Calculated properties

r2SCAN+U run on MnPtO4 (space group I4_1md, tetragonal) finished: energy above hull = 20 meV/atom, density = 8.63 g/cm³, formation energy with spin-orbit coupling = -1.276 eV/atom
r²SCAN run on Hf2CuZn3 (space group Pmm2, orthorhombic) finished: mean Bader basin volume (Hf) = 15.2 Å³, mean Bader basin volume (Cu) = 16.3 Å³, mean Bader basin volume (Zn) = 16.7 Å³
r²SCAN run on Ga5Bi (space group Cmmm, orthorhombic) finished: unscreened plasma energy of free electrons = 9.06 eV, least unscreened plasma energy over polarisations = 8.63 eV, lowest plasmon = 13.55 eV, plasmonic quality −ε1/ε2 at 633 nm = 1.6, sunlight absorbed by an opaque piece = 14 %, daylight through a 10 nm film = 12 %
r2SCAN+rVV10 run on C2H8Hg3NSb3Se8 (space group Aem2, orthorhombic) finished: energy of formation = -0.2 eV per atom